Computed values

According to r2SCAN, the (10-14) face of scandium indium nitride (Sc2In2N) in R-3m, rhombohedral has a work function Φ of 3.36 eV.
According to r2SCAN, the (101) face of nickel zinc germanide (Ni2ZnGe3) in C2221, orthorhombic (non-spin-polarized) has a work function Φ of 4.73 eV.
At the PBEsol level, the (001) surface of Ba2La2GeS3 in Pmma shows a work function Φ of 1.96 eV.
At the r2SCAN level, Zr3Si2AsS3(001) surface in Pmmn, orthorhombic shows a work function Φ of 4.67 eV.
According to r2SCAN+rVV10, intermetallic NdScNi(010) surface in Pnma, orthorhombic (non-spin-polarized) has a work function Φ of 3.28 eV.
According to r2SCAN, the (103) face of nickel aluminum silicide (Ni3Al2Si3) in Pmmn, orthorhombic (non-spin-polarized) has a work function Φ of 4.51 eV.
At the r2SCAN level, the (201) surface of RhCuAs in Pnma shows a work function Φ of 4.74 eV.
At the r2SCAN level, intermetallic MnNiRh2Ga2(132) surface in Immm, orthorhombic shows a work function Φ of 4.77 eV.
At the r2SCAN level, the (10-10) surface of D019 Co3Pt in P63/mmc shows a work function Φ of 4.96 eV.
At the r2SCAN level, intermetallic Co2Rh(101) surface in I4/mmm, tetragonal shows a work function Φ of 4.41 eV.
At the r2SCAN level, the (10-10) face of hafnium aluminum germanide (HfAl2Ge2) in P-3m1, trigonal shows a work function Φ of 4.52 eV.
According to r2SCAN+rVV10, the (111) face of calcium iridium carbide (Ca3IrC4) in C2/m, monoclinic has a work function Φ of 2.87 eV.